Simulation summary

| Compound | Symmetry | Theory | Formation enthalpy [eV per atom] |
|---|---|---|---|
| Ag1 Cl4 Rb1 | C2/c, no. 15 | r²SCAN+rVV10 | -1.12 |
| double perovskite strontium copper tellurate | - | r²SCAN+U | -2.12 |
| MgZnS2 | Pna21 | HSEsol | -1.27 |
| Ag2 Zr1 | I4/mmm, no. 139 | r²SCAN | -0.05 |
| Ta1 W8 | I4/mmm, no. 139 | vdW-DF-cx | -0.04 |
| Al1 Na1 S4 Zn2 | Pmn21, no. 31 | r²SCAN+rVV10 | -1.15 |
| Ce2 Cu2 Mg1 | P4/mbm, no. 127 | r²SCAN | -0.12 |
| As2 Au1 Sm1 | Pnma, no. 62 | r²SCAN | -0.87 |
| Mn1 S4 Y2 | Cmc21, no. 36 | r²SCAN | -2.01 |
| Ga1 Mg1 Pd6 | Cmmm, no. 65 | r²SCAN | -0.46 |
| MgSn | P4/mmm | r²SCAN | -0.08 |
| Ta3MoS8 | Cm | r²SCAN+rVV10 | -1.15 |
| Sc2 Si1 Te1 | R-3m, no. 166 | HSE06 | -1.07 |
| Ca3 N1 P1 | Pm-3m, no. 221 | r²SCAN+rVV10 | -1.25 |
| Al1 Cu5 Pd4 | P-1, no. 2 | r²SCAN | -0.31 |
| Ca1 Pr1 Si3 | Cmcm, no. 63 | r²SCAN | -0.55 |